Simulation summary

Formula; Space group; System; Functional; Result; experiment
IrAsTe; No. 198; -; r²SCAN; calculated smallest direct gap 1.62 eV; -
MoCrMgO4; No. 74; -; r2SCAN+U; FM stabilisation energy against the most favourable competing order -125.6 meV per magnetic atom; -
HfSbTe; No. 71; -; r²SCAN; "ρ_calc 9.31 g cm⁻³; decomposition energy ΔE_d (compound minus competing phases) -2 meV per atom; atomisation energy per atom 4.46 eV per atom; total density of states (TDOS) at E_F 0.16 per eV per atom"; -
tetragonal GeP; I4mm; -; PBEsol; bulk resistivity at room temperature 5.5 μΩ-cm; -
PtLi2H; No. 166; -; r²SCAN; "ρ_ph(300 K) along the best-conducting direction (r2SCAN) 4.85 μΩ-cm; ρ_max/ρ_min over crystal directions in r2SCAN 12.24; r2SCAN electron-phonon resistivity at 77 K in the Ziman approximation 1.15 μΩ-cm; phonon-limited temperature coefficient of resistivity α (r2SCAN, 300 K) 0.371 % per K; r2SCAN Drude scattering time τ at room temperature 22.8 fs; Drude plasma frequency calculated with r2SCAN 5.54 eV"; -
BiAgRa2; No. 225; carriers: holes; a thermal average over PBEsol's bands (fitted to HSE06's, with spin-orbit coupling); conductivity effective mass of holes from the HSE06 band structure 0.273 m₀; -
CrAuRbO4; No. 63; -; r2SCAN+rVV10; volume 17.9 Å³ per atom; -
layered VLiO2; No. 166; -; r2SCAN+U; "ρ_calc 4.17 g cm⁻³; decomposition energy ΔE_d (compound minus competing phases) -46 meV per atom"; density = 4.4 g/cm³